First-principles data

| Compound | Symmetry | Method | K0 [GPa] |
|---|---|---|---|
| Nb2VS6 | Cm | r²SCAN+D3(BJ) | 49 |
| La2Pd2Zn | C2/m | MACE-MPA-0 (machine-learned potential) | 64 |
| ordered Ba0.5Sr0.5GeN2 | I-4 | MACE-MPA-0 (machine-learned potential) | 110 |
| Ba3As2O2Se6 | P-3m1 | r²SCAN | 29 |
| MnNi2Zn | I4/mmm | PET-OMat-S (machine-learned potential) | 144 |
| Al2GeTe | I-42d | PBEsol | 54 |
| Fe4Al3Si | P4/mmm | PBEsol | 206 |
| VCr2Mn | I4/mmm | PBEsol | 271 |
| ordered Cs0.5Rb1.5PdSe2 | Cm | HSE06 | 28 |
| Sn2GeZnO4 | Pm | rVV10 | 27 |
| VMoSiGe3 | Cm | r²SCAN | 170 |
| Cu5Ge | C2/m | SevenNet-0 (machine-learned potential) | 127 |